| crystal | case | theory | remark | Gibbs energy of the first transition state relative to the separated reactants (Y-O forms, 25 °C) [kJ/mol] | Gibbs energy of the second intermediate relative to the separated reactants (with the bond whole and a new group other than water on the metal, 25 °C) [kJ/mol] | Gibbs energy of the third transition state relative to the separated reactants (Y-O breaks and H transfer, 25 °C) [kJ/mol] | Gibbs energy of the product complex relative to the separated reactants (25 °C) [kJ/mol] |
|---|---|---|---|---|---|---|---|
| the aqueous cleavage of the Y-O bond of YCl2(H2O)-OY(OH)2(H2O) (a cluster model of Y2O3) by H2O2 (keeping its O-O bond) | 3 further explicit waters, etchant at 1 mol/L, a path on which the metal first binds the new group | r2SCAN-D4/SMD//B3LYP-D4 | this method missed its lab check; includes the metal's uptake of water; the metal may hold too few waters; forms with a further bridge, which can be much lower, were left out | -85.6 | -123.6 | -89.7 | -94.7 |